CdGa4Sb4Se (space group R3m) (+1.6% biaxial strain in the (0001) plane) was studied in HSE06, where its relative change in the (0001) interplanar spacing equals -0.745 %.

PbHg3S2Se2 (space group Fmm2) was studied in PBEsol+D3(BJ), where its calculated energy band gap equals 0.8 eV.

orthorhombic intermetallic W<sub>2</sub>Ru<sub>5</sub>Co (space group Amm2) was studied in PBEsol, where its polycrystalline shear modulus in the Voigt-Reuss-Hill approximation equals 180.8 GPa, its isotropic Young's modulus in the Voigt–Reuss–Hill (VRH) scheme equals 459.5 GPa, its Poisson's ratio (Voigt–Reuss–Hill average) equals 0.271, its aggregate compressional wave velocity V<sub>P</sub> equals 6.328 km/s, its isotropic aggregate V<sub>S</sub> equals 3.548 km/s and its θ<sub>D</sub> from the mean sound velocity equals 494.1 K.

Within PBEsol, tetragonal intermetallic MoPt<sub>3</sub> (space group I4/mmm) is found to have a formation enthalpy of -0.3 eV per atom.

Mg6SSeTe4 (space group P3m1, trigonal) (shear strain of +1.12% between the [0001] and [11-20] directions) was studied in PBEsol+D3, where its hole effective mass (harmonic mean over directions) equals 0.548 m_0.

monoclinic Ag<sub>2</sub>CdSiSTe<sub>3</sub> (space group Cm) (ordered Cm structure with 50% unlike-atom pairs) was studied in HSE06, where its energy relative to the Cm ordering with 67% unlike pairs equals -3.241 meV per atom.

monoclinic Pd<sub>3</sub>Ni<sub>3</sub>Ge<sub>2</sub>Si<sub>2</sub> (space group Cm) was studied in PBEsol, where its formation enthalpy equals -0.4 eV per atom.

Measurements on unstrained USSe (PbCl2 type, Pnma) find a saturation moment per atom of 0.333 μB. orthorhombic USSe (space group Pnma) (uniaxial strain ε = +0.5% along [100]) was studied in HSE06, where its net magnetic moment μ equals 0.7 μB/atom.

Within r2SCAN, orthorhombic intermetallic CdGa<sub>3</sub> (space group Cmmm) (uniaxial strain ε = -2% along [010]) (remark: doubtful) is found to have a mean Fermi speed of 12.65 10⁵ m/s and a total energy per atom referenced to zero strain of 1.289 meV per atom.

Within PBEsol, hexagonal strontium nickel copper silicide SrNiCuSi (space group P6<sub>3</sub>mc) is found to have a volume of 19 Å³ per atom.

monoclinic zinc niobium vanadium oxide ZnNbVO<sub>6</sub> (space group Cm) (uniaxial strain ε = +1% along [100]) was studied in mTASK, where its calculated energy band gap equals 3.2 eV.

As measured, NiTe2 (melonite, P-3m1) has a density of 7.73 g/cm³ (calculated from X-ray cell). NiTe2 (space group R-3m) was studied in r2SCAN+rVV10, where its unit-cell parameter a equals 3.833 Å, its lattice parameter c equals 17.86 Å, its volumetric mass density equals 6.882 g cm⁻³, its mean nearest-neighbour distance equals 2.567 Å and its shortest distance between nickel and a neighbouring atom equals 2.567 Å.

hexagonal intermetallic Cu<sub>6</sub>InSn (space group P-6m2) was studied in SevenNet-l3i5 (machine-learned potential), where its bulk modulus B equals 110 GPa.

orthorhombic Sr<sub>2</sub>Mn<sub>4</sub>Si<sub>3</sub>Ge (space group Amm2) (8 GPa) was studied in PBEsol, where its net magnetic moment μ equals 0.7 μB/atom.

Within rev-vdW-DF2, monoclinic indium aluminum chloride InAlCl<sub>6</sub> (space group C2) (uniaxial [100] strain of +1.5%, laterally clamped) is found to have a strong-absorption onset (α = 10 μm⁻¹) of 3.892 eV, a reflectivity R(λ = 589 nm) of 11.26 %, an index of refraction n for 589 nm light of 2.010, a k at 589 nm of 0.000, an index of refraction n for 193 nm light of 2.225 and a k at 193 nm of 0.411.

Within SG4, TiTa5Ge3 (space group R3) (+0.8% biaxial strain in the (0001) plane) is found to have an electronic DOS in a window of about ±0.2 eV centered on the Fermi energy of 0.468 states/eV per atom.

hexagonal vanadium nickel germanide VNiGe (space group P-62m) was studied in SevenNet-l3i5 (machine-learned potential), where its formation enthalpy equals -0.3 eV per atom.

L12 TiRh<sub>3</sub> (+3.6% isotropic strain within the (110) plane) was studied in MVS (remark: doubtful: the k-mesh, or the interpolation on it, may be too coarse), where its electronic DOS in a window of about ±0.2 eV centered on the Fermi energy equals 1.046 states/eV per atom.

trigonal Al<sub>5</sub>InSb<sub>2</sub>As<sub>4</sub> (space group P3m1) was studied in HSE06, where its calculated energy band gap equals 1.3 eV.

orthorhombic In<sub>3</sub>PAs<sub>2</sub> (space group Imm2) (+1.6% isotropic strain within the (001) plane) was studied in GFN1-xTB (tight binding), where its total energy per atom referenced to zero strain equals 2.298 meV per atom and its avg. in-plane stress (+ = tension) equals 0.841 GPa.

Within r2SCAN, orthorhombic intermetallic VRhCoIr (space group Pmmm) is found to have an electronic DOS in a window of about ±0.2 eV centered on the Fermi energy of 0.539 states/eV per atom and a mean Fermi speed of 4.439 10⁵ m/s.

Within r2SCAN+D3(BJ), monoclinic P<sub>4</sub>SO<sub>6</sub> (space group P2<sub>1</sub>/c) (3 GPa) is found to have a volume of 14 Å³ per atom.

orthorhombic intermetallic LaMnAl<sub>4</sub> (space group Pmma) was studied in PET-OMat-S (machine-learned potential), where its formation enthalpy equals -0.4 eV per atom.

tetragonal tantalum niobium selenide TaNbSe (space group I4mm) was studied in r2SCAN+D3(BJ), where its volumetric mass density equals 10.48 g cm⁻³, its mean nearest-neighbour distance equals 2.708 Å, its unit-cell parameter a equals 4.772 Å and its lattice parameter c equals 19.64 Å.

cubic intermetallic ScMnNi<sub>4</sub> (space group F-43m) was studied in rMS-RPBEl, where its electronic DOS in a window of about ±0.2 eV centered on the Fermi energy equals 0.763 states/eV per atom, its spin polarization around the Fermi energy equals -53.37 % and its largest single-site spin moment (m<sub>max</sub>) equals 3.984 μB.

orthorhombic Ag<sub>2</sub>BiSbSe<sub>4</sub> (space group Cmme) was studied in LDA (remark: doubtful: it includes the strain energy of another functional's geometry), where its formation enthalpy equals -0.2 eV per atom.

monoclinic lutetium niobium oxide LuNbO<sub>4</sub> (space group P2/c) (keeping the BiNbO<sub>4</sub> lattice) was studied in HSE06, where its calculated direct band gap equals 5.204 eV.

Within r2SCAN+rVV10, tetragonal CSe<sub>2</sub> (space group P4<sub>2</sub>/mnm) (P = 2 GPa, starting from P41212) is found to have a calculated energy band gap of 1.7 eV.

monoclinic tantalum sulfide Ta<sub>5</sub>S<sub>8</sub> (space group C2/m) was studied in mBEEF, where its calculated energy band gap equals 0.0 eV.

monoclinic C<sub>2</sub>N<sub>4</sub>O<sub>4</sub>Te<sub>3</sub> (space group C2/c) (uniaxial strain ε = +1% along [100]) was studied in vdW-DF3-opt2, where its calculated direct band gap equals 0.741 eV.

monoclinic MgZnSSe (space group Pm) (+1.6% equibiaxial strain in (001), other strain components zero) was studied in PBEsol (remark: without LO-TO splitting), where its maximum zone-center phonon frequency (no LO-TO splitting) equals 337 cm-1.

cubic manganese technetium fluoride MnTcF<sub>6</sub> (space group Fm-3m) (ferromagnetic order) was studied in HSE06, where its calculated energy band gap equals 3.5 eV.